compound  space group  system  functional  result
intermetallic CoNi (101̄1)  R3̄m  t_film = 8.5 Å  N12  density of states within about 0.2 eV of the Fermi level 1.269 states/eV per atom; spin polarisation near the Fermi level -76.51 %; largest spin moment on one atom 1.685 μB
Ba₂ScTiO₆ (barium scandium titanium oxide)  Fm3̄m  -  r2SCAN  formation energy -3.26 eV/atom
Al2TaNbO8  C2  neutral Al vacancy (site 1 of 2), 24-atom cell  SOGGA  net spin moment of the cell 2.97 μB; largest spin moment on one atom 0.447 μB
BaIr2BP  I4mm  neutral B-on-P antisite, 25-atom cell, from the pure elements  PET-MAD-S 1.6 (machine-learned potential)  formation energy 0.91 eV
Nb₂VN₃ (niobium vanadium nitride)  R32  neutral antisite vanadium on the Nb sublattice, supercell size: 24 atoms  r2SCAN  density of states within about 0.4 eV of the Fermi level 0.176 states/eV per atom
Sc4AgZn  P4/mmm  (110) surface, 4.6 Å film  PBEsol  surface energy 1.18 J/m2
RbCoBiCl₆ (rubidium cobalt bismuth chloride)  P312  (112̄0) surface plane, t_film = 13.4 Å  r2SCAN+rVV10  magnetic moment 0.33 μB/atom
AgNCO  P2₁/m  Se on the Ag site (Se_Ag), 1/8 substitution  LDA  net spin moment of the cell 0.999 μB; largest spin moment on one atom 0.331 μB